Within r2SCAN+rVV10, a freestanding ZrO2 membrane with (101) faces and 8 cation layers, derived from the monoclinic P21/c polymorph (adsorbate density 3 H2O/42 Å² on each face) (remark: not checked against measurements; sensitive to the arrangement of H; the k-mesh can miss a band edge) is found to have an ionization energy averaged over both surfaces of 6.24 eV, an electron affinity referenced to the mean vacuum level of the two surfaces of 1.71 eV and a theoretical electronic band gap (counting any surface states) of 4.53 eV.

Within HSE06 on r2SCAN+rVV10 geometries, an unsupported (100) nanosheet comprising 6 cationic layers of c-HfO2 (Fm-3m) (adsorbate density 2 H2O/25 Å² on each face) (remark: not checked against measurements; the film left that phase as it relaxed, and what it became depends on the search; sensitive to the arrangement of H; the k-mesh can miss a band edge) is found to have an ionization energy (IE) on the side with the higher vacuum energy of 7.38 eV and an ionization potential (IP) at the face with the lower vacuum level of 6.11 eV.

a free-standing (001) film of 4 cation layers cut from polar orthorhombic (Pca21) Hf0.5Zr0.5O2 (polar axis c, Hf and Zr in alternate planes, 1×2 cell, with 1 × (O²⁻ added on the positive face and O²⁻ taken off on the negative face) per 53 Å² cell) was studied in r2SCAN+rVV10 (remark: not checked against measurements; it may have no barrier to the lower form; only metastable; the k-mesh can miss a band edge), where its IE (positive polar face) equals 7.05 eV, its depth of the conduction band minimum below the vacuum level of the positive polar face equals 3.57 eV and its electron affinity (EA) on the face with negative polarisation charge equals 3.84 eV.

Within r2SCAN+rVV10, an unsupported orthorhombic TiO2(110) film (α-PbO2 type, Pbcn, 4 cation layers) (3 adsorbed H2O per face per 35 Å² surface unit cell, indices based on a 4.5 × 5.5 × 4.9 Å unit cell) (remark: the same calculation in HSE06 missed its lab check; some molecules are loosely bound and turn easily; sensitive to the arrangement of H; the k-mesh can miss a band edge) is found to have an E_vac − E_VBM(bulk) on the side with the higher vacuum level of 7.24 eV and a depth of the bulk valence band maximum below the lower of the two surface vacuum levels of 6.84 eV.

a free-standing (0001) film of 4 cation layers cut from hexagonal (P-3m1) La2O3 (indexed on a 3.9 × 3.9 × 6.1 Å cell, 2×2 cell, with 3 HF taken up on each face per 53 Å² cell) was studied in one-shot HSE06 on r2SCAN+rVV10 orbitals and geometries (remark: not checked against measurements; the film left that phase as it relaxed, and what it became depends on the search; the phase may yet survive in DFT; sensitive to the arrangement of H; the k-mesh can miss a band edge), where its ionization energy averaged over both surfaces equals 5.78 eV, its electron affinity referenced to the mean vacuum level of the two surfaces equals 0.81 eV and its theoretical electronic band gap (counting any surface states) equals 4.96 eV.